Computed values

monoclinic Ag3Te2Cl2 (space group C2/m, no. 12) by r²SCAN+rVV10 → mean atoms-in-molecules (AIM) charge on Ag 0.43 e, mean atoms-in-molecules (AIM) charge on Te -0.03 e, mean atoms-in-molecules (AIM) charge on Cl -0.62 e
trigonal AcCaNaCl6 (space group P-31c, no. 163) by r²SCAN+rVV10 → mean atoms-in-molecules (AIM) charge on Na 0.90 e, mean atoms-in-molecules (AIM) charge on Ca 1.59 e, mean atoms-in-molecules (AIM) charge on Ac 2.27 e, mean atoms-in-molecules (AIM) charge on Cl -0.79 e
Zr6Fe2Ir (space group Immm) by r²SCAN → mean atoms-in-molecules (AIM) charge on Zr 1.05 e, mean atoms-in-molecules (AIM) charge on Fe -1.73 e, mean atoms-in-molecules (AIM) charge on Ir -2.81 e
tetragonal SnIr2Ti2 (space group P4/mbm, no. 127) by r²SCAN → mean atoms-in-molecules (AIM) charge on Ti 1.54 e, mean atoms-in-molecules (AIM) charge on Ir -1.58 e, mean atoms-in-molecules (AIM) charge on Sn 0.08 e
orthorhombic Cu2Rb3Cl7 (space group Ccce, no. 68) by r²SCAN+U+rVV10 → mean atoms-in-molecules (AIM) charge on Rb 0.87 e, mean atoms-in-molecules (AIM) charge on Cu 0.99 e, mean atoms-in-molecules (AIM) charge on Cl -0.66 e
Sc2Zr3C4 (space group C2/m) by r²SCAN → mean atoms-in-molecules (AIM) charge on Sc 1.60 e, mean atoms-in-molecules (AIM) charge on Zr 1.79 e, mean atoms-in-molecules (AIM) charge on C -2.14 e
orthorhombic yttrium fluoride (YF3) (space group Cmcm, no. 63) by r²SCAN → mean atoms-in-molecules (AIM) charge on Y 2.43 e, mean atoms-in-molecules (AIM) charge on F -0.81 e
monoclinic Ga2Ca5Ge5 (space group C2/m, no. 12) by r²SCAN → mean atoms-in-molecules (AIM) charge on Ca 1.37 e, mean atoms-in-molecules (AIM) charge on Ga -0.39 e, mean atoms-in-molecules (AIM) charge on Ge -1.22 e